DFT results

r²SCAN + SOC gives SnOF2 (P21, #4) a valence-band spin splitting of 0.00 meV and a spin-splitting energy ΔE (CB) of 0.00 meV.
r²SCAN + SOC predicts that ordered W0.5Mo0.5Te0.5Se1.5 (P3m1, #156) has a valence-band spin splitting of 400 meV and a spin-splitting energy ΔE (CB) of 6 meV.